We ran HSE03 on Sn₃S₅Te in P31m (remark: doubtful) and found that its hole eff. mass (directional harmonic avg.) is 0.913 m₀.